When a C atom (in C4H12NSi; bonded to 3 H and N; one of 2 alike) of reacted SiMe3(NMe2) (split into C4H12NSi (on Al and N) and CH3 (on Al)) on clean AlN(10-10) (coverage 1.08 per nm²) is calculated with r2SCAN on r2SCAN+rVV10 geometries (remark: other products may be lower), the Bader effective charge of carbon in the ground state is 0.27 e, the net Bader charge of the core-ionized carbon atom, core-hole charge included is -0.81 e and the Bader electron gain ΔN of the adsorbate in response to core ionization (overestimates the transferred charge) is 0.15. When a C atom (in C4H12NSi; bonded to N and 3 C) of the adsorbed product of the step O-H* + SiH2(NHtBu)2 → O-SiH2(NHtBu)* + tBuNH2 on a-SiO2 (4.1 OH/nm²) (coverage 0.69 per nm²) is calculated with r2SCAN on r2SCAN+rVV10 geometries (remark: one small patch, and a learned potential made the glass; the surface is metastable, as it has a lower form; the product may have lower forms), the Bader effective charge of carbon in the ground state is 0.35 e, the net Bader charge of the core-ionized carbon atom, core-hole charge included is -0.73 e and the Bader electron gain ΔN of the adsorbate in response to core ionization (overestimates the transferred charge) is 0.08. We ran r2SCAN on r2SCAN+rVV10 geometries on a C atom (in CH3; bonded to 3 H, and to Si of the surface) of reacted SiMe3(NMe2) (split into C4H11NSi (on N and Si), H (on N) and CH3 (on Si)) on bare β-Si3N4(0001) (coverage 0.67 per nm²) (remark: the surface is metastable, as it has a lower form; other products may be lower) and found that its Bader effective charge of carbon in the ground state is -0.82 e, its net Bader charge of the core-ionized carbon atom, core-hole charge included is -1.46 e and its Bader electron gain ΔN of the adsorbate in response to core ionization (overestimates the transferred charge) is 0.27. We ran r2SCAN on r2SCAN+rVV10 geometries on a C atom (bonded to 2 H, C and S) of intact adsorbed BuSH on adsorbate-free Ir(111) (coverage 0.98 per nm²) and found that its Bader effective charge of carbon in the ground state is -0.12 e, its net Bader charge of the core-ionized carbon atom, core-hole charge included is -1.07 e and its Bader electron gain ΔN of the adsorbate in response to core ionization (overestimates the transferred charge) is 0.57. We ran r2SCAN on r2SCAN+rVV10 geometries on a C atom (bonded to 3 H and C) of intact adsorbed EtSH on a-InGaZnO4 (6.9 OH/nm²) (coverage 0.86 per nm²) (remark: one small patch, and a learned potential made the glass; the surface is metastable, as it has a lower form) and found that its Bader effective charge of carbon in the ground state is 0.05 e, its net Bader charge of the core-ionized carbon atom, core-hole charge included is -1.09 e and its Bader electron gain ΔN of the adsorbate in response to core ionization (overestimates the transferred charge) is 0.12. We ran r2SCAN on r2SCAN+rVV10 geometries on a C atom (in C5H6HfO; bonded to H, 2 C and Hf; one of 5 alike) of the adsorbed product of the step (O)2Hf(C5H5)(NMe2)* + H2O → (O)2Hf(C5H5)(OH)* + HNMe2 (earlier: HfCp(NMe2)3 binds at O-H and loses NMe2 as HNMe2, then the grafted group loses NMe2 as HNMe2 to another O-H) on surface-hydroxylated m-HfO2(-111) (2.3 OH_t and 2.3 OH_br per nm²) (coverage 0.76 per nm²) (remark: the product may have lower forms) and found that its Bader effective charge of carbon in the ground state is -0.17 e, its net Bader charge of the core-ionized carbon atom, core-hole charge included is -1.26 e, its Bader electron gain ΔN of the adsorbate in response to core ionization (overestimates the transferred charge) is 0.20 and its spread of initial-state C 1s binding-energy shifts over like sites (maximum minus minimum) is 0.05 eV. We ran r2SCAN on r2SCAN+rVV10 geometries on a C atom (bonded to 2 H, C and Al; C-C 1.54 Å, C-Al 1.99 Å) of intact adsorbed AlEt3 on clean α-Al2O3(0001) (coverage 0.73 per nm²) (remark: at best metastable, as a reacted form is lower) and found that its Bader effective charge of carbon in the ground state is -0.58 e, its net Bader charge of the core-ionized carbon atom, core-hole charge included is -1.27 e and its Bader electron gain ΔN of the adsorbate in response to core ionization (overestimates the transferred charge) is 0.11. We ran r2SCAN on r2SCAN+rVV10 geometries on a C atom (bonded to H and 2 C; one of 5 alike) of intact adsorbed aniline on Ge(100)-p(2×2) (clean, buckled dimers) (coverage 0.78 per nm²) (remark: less sure, as electrons probably drifted into a level that the hole pulls down) and found that its net Bader charge of the core-ionized carbon atom, core-hole charge included is -1.25 e and its Bader electron gain ΔN of the adsorbate in response to core ionization (overestimates the transferred charge) is 0.24. We ran r2SCAN on a C atom (bonded to 6 Ti at 2.02 to 2.10 Å; 2.9 Å from the defect's centre; 2.0 Å into the electrode from the electrode's outer plane) at interstitial H (4.1 Å into the electrode from the electrode's outer plane) in a stack of Ti3AlC–monoclinic HfO2–Ti3AlC junction with all three layers (001)-oriented (remark: one small model of the interface; the stack's own moments are left out) and found that its Bader atomic charge QB(C) in the electronic ground state is -2.29 e. We ran r2SCAN on r2SCAN+rVV10 geometries on a C atom (in C6H15InN; bonded to 2 H and 2 C) of reacted (3-dimethylaminopropyl)dimethylindium (split into C6H15InN (on Cu) and CH3 (on Cu)) on adsorbate-free Cu(111) (coverage 1.14 per nm²) (remark: other products may be lower) and found that its Bader effective charge of carbon in the ground state is 0.07 e, its net Bader charge of the core-ionized carbon atom, core-hole charge included is -1.07 e and its Bader electron gain ΔN of the adsorbate in response to core ionization (overestimates the transferred charge) is 0.59. We ran r2SCAN on r2SCAN+rVV10 geometries on a C atom (bonded to H and 2 C; one of 2 alike) of intact adsorbed NiCp2 on clean RuAl(110) (coverage 1.00 per nm²) (remark: partly dissociated, with a bond stretched by over 18%) and found that its Bader effective charge of carbon in the ground state is -0.19 e, its net Bader charge of the core-ionized carbon atom, core-hole charge included is -1.29 e and its Bader electron gain ΔN of the adsorbate in response to core ionization (overestimates the transferred charge) is 0.78. When a C atom (bonded to H, O and 2 C) of intact adsorbed AlMe2(OiPr) on adsorbate-free Mo(110) (coverage 0.89 per nm²) is calculated with r2SCAN on r2SCAN+rVV10 geometries (remark: at best metastable, as a reacted form is lower), the Bader effective charge of carbon in the ground state is 0.44 e, the net Bader charge of the core-ionized carbon atom, core-hole charge included is -0.63 e and the Bader electron gain ΔN of the adsorbate in response to core ionization (overestimates the transferred charge) is 0.56. We ran r2SCAN on r2SCAN+rVV10 geometries on a C atom (in C6H18N3Si; bonded to 3 H and N; C-N 1.48 Å; one of 5 alike) of reacted SiH(NMe2)3 (split into C6H18N3Si (on Ru) and H (on Ru)) on bare Ru(0001) (coverage 0.99 per nm²) (remark: other products may be lower) and found that its Bader effective charge of carbon in the ground state is 0.28 e, its net Bader charge of the core-ionized carbon atom, core-hole charge included is -0.80 e, its Bader electron gain ΔN of the adsorbate in response to core ionization (overestimates the transferred charge) is 0.55 and its spread of initial-state C 1s binding-energy shifts over like sites (maximum minus minimum) is 0.17 eV. When a C atom (bonded to 3 F and C; one of 2 alike) of intact adsorbed hexafluoroacetylacetone (enol) on bare Si0.5Ge0.5(100) in the p(2×2) buckled-dimer reconstruction (coverage 0.82 per nm²) is calculated with r2SCAN on r2SCAN+rVV10 geometries (remark: one random arrangement of the alloy), the Bader effective charge of carbon in the ground state is 1.82 e. When a C atom (in CHF2; bonded to H and 2 F, and to O of the surface) of reacted CF2 (turned into CHF2 (with H from the slab, on O)) on Si(100)-(2×1) slab with one OH at the same end of every dimer in a row and one H at the opposite end (coverage 0.85 per nm²) is calculated with r2SCAN on r2SCAN+rVV10 geometries (remark: other products may be lower), the Bader effective charge of carbon in the ground state is 1.76 e. We ran r2SCAN on r2SCAN+rVV10 geometries on a C atom (in C5H5Co; bonded to H, 2 C and Co; one of 5 alike) of reacted CoCp(CO)2 (split into C5H5Co (on Si and Ti), CO (on Ti) and CO (on Si and Ti)) on bare (001) surface of C54-TiSi2 (coverage 0.64 per nm²) (remark: the thin slab distorts; the surface is metastable, as it has a lower form; other products may be lower) and found that its Bader effective charge of carbon in the ground state is -0.08 e, its net Bader charge of the core-ionized carbon atom, core-hole charge included is -1.23 e, its Bader electron gain ΔN of the adsorbate in response to core ionization (overestimates the transferred charge) is 0.82 and its spread of initial-state C 1s binding-energy shifts over like sites (maximum minus minimum) is 0.37 eV. We ran r2SCAN on r2SCAN+rVV10 geometries on a C atom (bonded to 3 H and Si; one of 12 alike) of gaseous bis(bis(trimethylsilyl)amido)tin (Sn(hmds)2) (isolated molecule) and found that its Bader effective charge of carbon in the ground state is -0.67 e, its net Bader charge of the core-ionized carbon atom, core-hole charge included is -1.36 e and its spread of initial-state C 1s binding-energy shifts over like sites (maximum minus minimum) is 0.26 eV. When a C atom (in CH3O; bonded to 3 H and O) of reacted MeOH (split into CH3O (on Ga) and H (on N)) on clean GaN(10-10) (coverage 1.01 per nm²) is calculated with r2SCAN on r2SCAN+rVV10 geometries (remark: other products may be lower), the Bader effective charge of carbon in the ground state is 0.55 e, the net Bader charge of the core-ionized carbon atom, core-hole charge included is -0.57 e and the Bader electron gain ΔN of the adsorbate in response to core ionization (overestimates the transferred charge) is 0.16. When a C atom (bonded to O and Co; C-O 1.14 Å, C-Co 1.75 Å) of intact adsorbed Co(CO)3(NO) on Si-terminated bare CoSi2(111) surface (outermost trilayer Si-Co-Si) (coverage 0.91 per nm²) is calculated with r2SCAN on r2SCAN+rVV10 geometries (remark: at best metastable, as a reacted form is lower), the Bader effective charge of carbon in the ground state is 0.97 e, the net Bader charge of the core-ionized carbon atom, core-hole charge included is 0.31 e and the Bader electron gain ΔN of the adsorbate in response to core ionization (overestimates the transferred charge) is 0.86. When a C atom (in C8H10O2Ru; bonded to 3 H and C; 5.6 Å above the adsorbate-free surface's top heavy atom) of the adsorbed product of the step Ru(dmbd)(CO)3 → Ru(dmbd)(CO)2* + CO* (dmbd = 2,3-dimethylbutadiene) on clean TiN(100) (coverage 0.86 per nm²) is calculated with r2SCAN on r2SCAN+rVV10 geometries (remark: the product may have lower forms), the Bader effective charge of carbon in the ground state is -0.01 e. We ran r2SCAN on the complex formed by the O interstitial and O replacing C in 4H-silicon carbide (4H polytype, charge +2, on the C site with 4 Si at 1.88 to 1.90 Å) and found that its 2-atom average of the C net atomic charge (Bader) at 3.1 Å from the defect center is -2.71 e, its Bader charge of one Si atom 3.2 Å from the defect center is 2.76 e, its Bader charge of one Si atom 3.3 Å from the defect center is 2.76 e, its mean net Bader charge of 2 carbon atoms located 3.5 Å from the center of the defect (algebraically lower of 2 site types there) is -2.74 e, its q_Bader(C) for one atom 3.5 Å from the defect center (higher of 2 distinct values at this distance) is -2.67 e and its Bader charge of one C atom 3.8 Å from the defect center is -2.74 e. When a C atom (bonded to 2 H, C and Ga; C-C 1.52 Å, C-Ga 2.10 Å; one of 2 alike) of intact adsorbed GaEt3 on clean NiAl(110) (coverage 1.08 per nm²) is calculated with r2SCAN on r2SCAN+rVV10 geometries (remark: at best metastable, as a reacted form is lower), the Bader effective charge of carbon in the ground state is -0.43 e, the net Bader charge of the core-ionized carbon atom, core-hole charge included is -1.22 e and the Bader electron gain ΔN of the adsorbate in response to core ionization (overestimates the transferred charge) is 0.56. When a C atom (in CH3; bonded to 3 H, and to 3 W of the surface) of the adsorbed product of the step SiMe3* → SiMe2* + Me* (earlier: SiMe3(NMe2) dissociates at its bond to NMe2) on adsorbate-free W(110) (coverage 0.88 per nm²) is calculated with r2SCAN on r2SCAN+rVV10 geometries (remark: the product may have lower forms), the Bader effective charge of carbon in the ground state is -0.61 e, the net Bader charge of the core-ionized carbon atom, core-hole charge included is -1.30 e and the Bader electron gain ΔN of the adsorbate in response to core ionization (overestimates the transferred charge) is 0.66. When a C atom (bonded to 1 Hf at 2.23 Å and 5 Ta at 2.23 to 2.41 Å; in the electrode's outer plane) in a stack of TaC–monoclinic HfO2–TaC junction with all three layers (001)-oriented is calculated with r2SCAN (remark: one small model of the interface), the Bader atomic charge QB(C) in the electronic ground state is -2.02 e.